Calculated properties

formula & symmetry & system & method & remark & result \\
\hline
Cu$_2$ZnHfSe$_4$ (copper zinc hafnium selenide) & I$\bar{4}$, tetragonal & - & mBEEF & - & average volume per atom 23.1 Å^3/atom \\
La2Cr2O3Se2 & I4/mmm & - & HSE06 & not the ground state & formation energy per atom -2.41 eV per atom \\
In3BNSb3 & R3m & - & HSE06 & - & mean density of states in a window of roughly ±0.2 eV centred on E$_F$ 0.205 states/eV per atom \\
Ti-Ta-Al compound Ti$_2$TaAl$_3$ & P$\bar{3}$m1, trigonal & - & PBEsol & - & formation energy per atom -0.25 eV per atom \\
Al$_4$BSb$_5$ & Imm2, orthorhombic & - & PET-OMAD-S (machine-learned potential) & - & G$_{VRH}$ 29.55 GPa; VRH Young's modulus 75.37 GPa; ν$_H$ 0.275; empirical Vickers hardness estimate 4.462 GPa; longitudinal wave velocity of the polycrystalline aggregate 4.575 km/s; v$_t$ (polycrystal) 2.548 km/s \\
CaCdOS & P6$_3$mc, hexagonal & - & SG4 & - & average volume per atom 19.2 Å^3/atom \\
Mo$_2$B$_3$ (molybdenum boride) & Imm2, orthorhombic & - & HSE12s & without LO-TO splitting & ω$_{max}$(Γ) 833 cm^-1 \\
α-elemental tin & Fd$\bar{3}$m, cubic & +4.5% (001) biaxial strain & PBEsol+D3(BJ) & - & mean density of states in a window of roughly ±0.2 eV centred on E$_F$ 0.099 states/eV per atom; E$_{strain}$ 23.85 meV atom⁻¹; half-trace of the in-plane stress tensor (compression negative) 2.386 GPa \\
InSiS$_3$ & P$\bar{3}$1m, trigonal & - & PET-MAD-S 1.6+D3(BJ) (machine-learned potential) & without LO-TO splitting & ω$_{max}$(Γ) 611 cm^-1 \\
ZrS & P4/nmm & - & PBEsol & - & compression modulus 139 GPa \\
NOIF$_4$ & I4cm, tetragonal & at 3 GPa & r2SCAN+D4 & - & average volume per atom 14.3 Å^3/atom \\
Ta-Ru-Al compound TaRu$_5$Al$_4$ & P4/mmm, tetragonal & - & PBEsol & - & average volume per atom 13.7 Å^3/atom \\